LiTi2C (R-3m) / PET-OMat-S (machine-learned potential) / lowest optical phonon at the zone centre (negative if imaginary) 118.8 cm⁻¹
rhombohedral AlHgSbSe (R3m, no. 160) / LDA / theoretical band gap 0.00 eV